NaLiZnGeO4 (I-4, #82)
functional: r2SCAN+rVV10
net spin moment: 0.00 μB/atom

Ca8Mn15SiBP15 (P1)
functional: DFT (r2SCAN)
net spin moment: 0.12 μB/atom

BaCu6Al5 (I-42d)
functional: DFT (r2SCAN)
net spin moment: 0.00 μB/atom

cubic perovskite strontium titanate
functional: r2SCAN+rVV10
net spin moment: 0.00 μB/atom

tungsten trioxide (P2_12_12_1, #19)
functional: DFT (r2SCAN)
net spin moment: 0.00 μB/atom

Mg3SeS2 (Cmcm, #63)
functional: r2SCAN+rVV10
net spin moment: 0.00 μB/atom

SrHfPd2 (P4/mmm, #123)
functional: DFT (r2SCAN)
net spin moment: 0.00 μB/atom

Ti18Ta2O41 (C2, #5)
functional: r2SCAN+U
net spin moment: 0.00 μB/atom